knock-on displacement of Cd in GaP at a strain of +1% / PBEsol Born-Oppenheimer dynamics / displacement threshold: 6.74 eV
knock-on displacement of Zn in GaP at a strain of +1% / VASP (LDA) / displacement threshold: 6.58 eV / barrier against return: 0.253 eV / pair's relaxation volume: -2.62 Å³